Computed values

Within HSE, tetragonal Mg8Al intermetallic in I4/mmm is found to have an energy of formation of 0.02 eV per atom. tetragonal CaIr2In2 intermetallic in I4/mmm (+2% strain applied along the [001] axis) was studied in SevenNet-0 (machine-learned potential), where its energy relative to the unstrained cell equals 1.962 meV/atom and its uniaxial stress, positive in tension equals 1.445 GPa. orthorhombic BaCr2O4 (barium chromium oxide) in Imma was studied in r²SCAN (remark: not the ground state), where its calculated band gap equals 2.46 eV. Within GGA-PBEsol, monoclinic YScAl4N6 (yttrium scandium aluminum nitride) in Pm (+1.2% strain applied along the [001] axis) is found to have a volume of 10.0 Å³ per atom. tetragonal PtNi2CuCo4 intermetallic in P4mm was studied in MACE-MPA-0 (machine-learned potential) (remark: without LO-TO splitting), where its top optical phonon equals 248 cm⁻¹. tetragonal Ti5In4Ge (titanium indium germanide) in P4/mmm was studied in WC, where its calculated band gap equals 0.00 eV. Within PET-OMAD-S (machine-learned potential), tetragonal Au5Zn4Al intermetallic in P4/mmm is found to have a shear modulus (Hill average) of 17.48 GPa, a Young's modulus (Hill average) of 50.14 GPa, an elastic constant C11 of 130.5 GPa, an elastic constant C12 of 125.2 GPa, an elastic constant C13 of 125.2 GPa and an elastic constant C33 of 133.0 GPa. Within r²SCAN, monoclinic Hf3Ta2N5 (hafnium tantalum nitride) in C2/m is found to have a density of states within about 0.2 eV of the Fermi level of 0.276 states/eV per atom.